At the r2SCAN level, SrYPt (No. 62) shows an average volume per atom of 28.4 Å³ per atom.